Simulation summary

The etch step (*O)2SiCl2 + HF(g) → (*O)SiCl2F + *OH (HF breaking the Si-O back bond; once the site has reacted with 1 HCl) on α-cristobalite SiO$_{2}$(101) slab terminated with Cl at an areal density of 4.9 nm⁻² (A$_{cell}$ = 1.63 nm²) was studied in HSE06-D3(BJ)//r²SCAN+rVV10 with a ωB97M-V cluster correction (remark: not checked against measurements), where its energy of adsorption before reaction (negative = favourable) equals -0.18 eV and its product energy relative to the separated reactants equals 0.28 eV. Within PBE0-D3(BJ) on r²SCAN+rVV10 geometries, the reaction Ga-O + NH3 → Ga-NH2 + H-O of one molecule with one Ga-O bond in amorphous Ga2O3 (at one 1.88 Å bond picked as typical, with the attacked Ga bonded to 4 O, and the leaving O to 3 Ga at angles of 123° and 136° to the bond) (remark: barely checked against measurements; a learned potential made the glass; other bonds change too; probably about 0.2 eV too low, to judge by coupled cluster on molecules; the search is unsure in glasses with a metal; includes the molecule's move from another atom, where it may react more easily; the attacked bond doesn't fully break) is found to have an E$_{a}$ (from the molecule's lowest state next to the bond) of 1.63 eV. the reaction Pt(acac)2(g) + 2 AlH3(N(CH3)3)(g) → Pt(s) + 2 AlH2(acac)(g) + 2 N(CH3)3(g) + H2(g) (acac: acetylacetonate) was studied in optB88-vdW//rev-vdW-DF2 (remark: this method missed its lab check, putting depositions too far uphill), where its electronic energy of reaction equals -3.68 eV, its reaction Gibbs energy at 200 °C with all gaseous species at partial pressures of 1 bar equals -5.23 eV, its reaction Gibbs energy at 300 °C with all gaseous species at partial pressures of 1 bar equals -5.52 eV and its reaction Gibbs energy at 400 °C with all gaseous species at partial pressures of 1 bar equals -5.81 eV. Within HSE06, a substitutional tantalum impurity at the tin site complexed with a substitutional zinc impurity at the tin site in tetragonal rutile tin dioxide (charge +1, spin 1, about C1 symmetry, nucleus: Sn with 6 O at 2.02 to 2.19 Å, 4.93 Å from the atom with the most spin) (remark: the isotropic part lacks core polarization) is found to have a tin-119 hyperfine tensor eigenvalue with the smallest absolute value of 65.1 MHz, a principal ¹¹⁹Sn hyperfine coupling constant of intermediate magnitude of 67.9 MHz and a principal ¹¹⁹Sn hyperfine coupling constant of largest magnitude of 75.7 MHz. A substitutional selenium impurity at the antimony site in Al$_{2}$SbAs (No. 115) (chemically ordered alloy) was studied in HSE06, where its d$_{min}$(Se–Al), q = +1 equals 2.58 angstrom and its displacement of Se from the lattice site in charge state +1 equals 0.01 angstrom. Within r²SCAN+rVV10, the reaction Al-O + NH3 → Al-NH2 + H-O of one molecule with one Al-O bond in amorphous phase of LaAlO$_{3}$ (at one 1.78 Å bond picked for a low transition state, with the attacked Al bonded to 4 O, and the leaving O to 2 Al and 2 La at angles of 99°, 109° and 136° to the bond, at the transition state) (remark: a learned potential made the glass; other bonds change too) is found to have a wavenumber of the imaginary mode with the remaining glass immobilised of 575 cm^-1, a distance of the departing oxygen atom from the attacked aluminum atom of 3.10 angstrom, a distance of the molecule's nitrogen atom from the attacked aluminum atom of 1.97 angstrom, a N–H distance (N from the molecule, H the transferred atom) of 1.39 angstrom and an O···H distance (leaving atom to transferred atom) of 1.17 angstrom. a shorted MIM capacitor with a wurtzite Al$_{0.67}$Sc$_{0.33}$N(0001) dielectric and Mo(110) electrodes (8 cation planes thick, ordered alloy with zigzag chains of the rarer cation, bcc Mo strained to fit the film, abrupt single-domain model, with 1 N removed and 1 O added for each outermost cation at its top interface, polarized away from the top interface, planes counted from the interface that the polarization points away from) was studied in r²SCAN+rVV10 (remark: not checked against measurements), where its layer-projected DOS at the Fermi energy, cation layer 7 equals 0.012 per eV per cation and its layer-projected DOS at the Fermi energy, cation layer 8 equals 0.055 per eV per cation. the splitting of surface-bound SiIN(CH$_{3}$)$_{2}$ into surface-bound N(CH$_{3}$)$_{2}$ and SiI on the Si-terminated (210) face of HfSi (b shortest, a longest) was studied in harmonic transition-state theory on rev-vdW-DF2 (remark: this method missed its lab check on barriers), where its 200 °C forward rate constant, log10(k/s⁻¹) equals 4.8, its 300 °C forward rate constant, log10(k/s⁻¹) equals 6.3, its 400 °C forward rate constant, log10(k/s⁻¹) equals 7.4 and its 300 °C reverse rate constant per site at unit coverages, log10(k/s⁻¹) equals 9.2.